Simulation summary

Task: estimate the HSE result for substitutional lanthanum on the tungsten site in WC-type WN (12.5% La doping).
Answer: density of states within about 0.4 eV of the Fermi level 0.324 states/eV per atom

Task: estimate the r²SCAN result for the (010) surface of RbO2 (C2/c) (6.8 Å film).
Answer: density of states within about 0.2 eV of the Fermi level 1.275 states/eV per atom